Simulation summary

## bixbyite indium oxide, substitutional S impurity at the O site, total magnetic moment 0 μB for q = +2 and 1 μB for q = +1
HSE06 + one-dimensional multiphonon theory results
remark: one charge is never the lowest (negative U); the host also self-traps holes; the repulsion is overstated; such values missed their lab check badly, and real capture can be far faster
direct multiphonon capture cross-section at 300 K (hole capture at charge +1): 7.4e-22 cm²
direct multiphonon capture cross-section at 150 K (hole capture at charge +1): 1.2e-23 cm²
direct multiphonon capture cross-section at 450 K (hole capture at charge +1): 4.9e-21 cm²
direct multiphonon capture coefficient at 300 K (hole capture at charge +1): 3.9e-15 cm³/s
activation energy of the capture cross-section near 300 K (hole capture at charge +1): 0.13 eV

## Y2CuGe6 (Amm2, orthorhombic), geometry optimized at the r²SCAN level, axis convention b < a < c
HSE06 results
ballistic conductance per area (across the (111) plane): 0.311 ×10¹⁵ S/m²

## a free-standing (001) film of 6 cation layers cut from tetragonal (P42/nmc) HfO2, indexed on a 3.6 × 3.6 × 5.2 Å cell, with 1 × (O added as a peroxide) on each face per 25 Å² cell
LDA on r²SCAN+rVV10 geometries results
remark: not checked against measurements
energy of the crystal that it was cut from relative to the bulk monoclinic (P21/c) phase: 114.6 meV per cation

## amorphous In-Ga mixed oxide with a molar In-to-Ga ratio of 1:5, Ga atom (bonded to 5 O; 2.36 Å from the defect) at interstitial H (charge +1; as a hydroxyl; nearest metals Ga at 2.4 Å, Ga at 2.5 Å, In at 2.5 Å, Ga at 2.8 Å and Ga at 2.9 Å)
r2SCAN results
remark: not checked against measurements; a learned potential made the glass; without the cell's charged background, about 0.2 eV higher per unit of positive charge; with the core hole its sign may differ
initial-state Ga 1s binding-energy shift (relative to its element's mean in the defect-free film): 0.52 eV
initial-state Ga 1s binding-energy shift (relative to the same atom without the defect): 0.42 eV

## IrO(Me-amd) adsorbed on Ir(111), Me-amd: N,N'-dimethylacetamidinate
r²SCAN+rVV10//rev-vdW-DF2 results
remark: the same calculation in rev-vdW-DF2 missed its lab check
formation energy (against Ir(s), CH4(g), NH3(g), H2O(g) and H2(g)): 4.76 eV

## Cu2O(100) with 5.6 bridging OH per nm² (a model of copper's native oxide), reaction Hf(NMe2)4 → Hf(NMe2)3* + NMe2* (Hf(NMe2)4 = tetrakis(dimethylamido)hafnium) at a full inhibitor layer of 3-hexyne (bound by hexyne + H* → C6H11*; 2.8 per nm²), 1.43 nm² cell
r²SCAN+rVV10 results
remark: an unconfirmed saddle
Bader charge of the reacting Cu atom at the transition state: 0.75 e
Bader charge of the reacting O atom at the transition state: -1.17 e
Bader charge of the reacting Hf atom at the transition state: 2.43 e
Bader charge of the reacting N atom at the transition state: -1.24 e

## Cu(111) (clean surface), surface Cu atom (bonded to 9 Cu, and to O of the adsorbate; 0.1 Å above the adsorbate-free surface's top heavy atom) beside intact adsorbed SiMe3(OMe), coverage 1.14 × 10¹⁴ cm⁻²
r²SCAN+rVV10 results
shortest bond length Cu-Cu: 2.53 Å
longest bond length Cu-Cu: 2.58 Å
bond length Cu-O (to the adsorbate): 2.38 Å

## WSi2 (tungsten disilicide) (I4/mmm, tetragonal), freestanding nanowire (growth direction [001], diameter 0.63 nm), longitudinal transport at 300 K, one 18-atom W6Si12 unit per period
PBEsol on rescaled r²SCAN geometries results
remark: not checked against measurements
ballistic conductance (Fermi level shifted by -0.2 eV): 2.80 G₀
ballistic conductance (Fermi level shifted by -0.1 eV): 2.66 G₀
ballistic conductance (Fermi level shifted by +0.1 eV): 1.76 G₀
ballistic conductance (Fermi level shifted by +0.2 eV): 1.97 G₀

## a shorted capacitor of wurtzite Al0.67Sc0.33N (0001) between W(110) electrodes, 6 cation planes thick, ordered alloy with zigzag chains of the rarer cation, bcc W strained to fit the film, abrupt single-domain model
r²SCAN+rVV10 results
remark: not checked against measurements
lower principal strain of the electrode to fit the film (positive if tensile): -4.7 %
higher principal strain of the electrode to fit the film (positive if tensile): 3.2 %

## dysprosium-doped wurtzite GaN (33.3% of cation sites), no applied stress, one SQS realization with cell contents Ga32Dy16N48, uniformly poled (one domain)
PBEsol results
remark: the same calculation in r2SCAN+rVV10 missed its lab check
piezoelectric constant d33: 16.0 pm/V
piezoelectric constant d31: -7.0 pm/V
piezoelectric constant d15: -5.6 pm/V
piezoelectric constant d33,f of a clamped film (along c): 8.32 pm/V

## aqueous conversion of [Sn(NH3)3(H2O)2]²⁺ (roughly square pyramidal, singlet) to [Sn(NH3)3(H2O)]²⁺ (seesaw, singlet), atom balance closed with H2O(liq)
PBE0-D3(BJ)/SMD//B3LYP-D4 with no outer waters results
remark: not checked against measurements
standard Gibbs energy change at 25 °C: -6.1 kJ/mol

## the reaction HCO* → CH* + O* on Si-terminated C49-TiSi2(021) (axes a < c < b)
RPBE//rev-vdW-DF2 results
remark: not checked against measurements
reaction energy (each species adsorbed separately): -1.72 eV